r²SCAN+rVV10 predicts that TlRuBrCl6 [P1] has a nearest neighbours (Ru–Cl) of 2.28 Å, a nearest neighbours (Br–Cl) of 2.41 Å and a nearest neighbours (Tl–Cl) of 3.10 Å.